DFT results

| crystal | symmetry | system | theory | remark | classical (Franck-Condon) emission energy for radiative hole capture at charge -1 [eV] |
|---|---|---|---|---|---|
| monoclinic HfO2 | P21/c | interstitial Ni, net spin 0 μB at charge 0 and 1 μB at charge -1 | DD-r²SCAN | a lower electronic state was found; one charge is never the lowest (negative U); the host also self-traps holes; such values missed their lab check | 4.59 |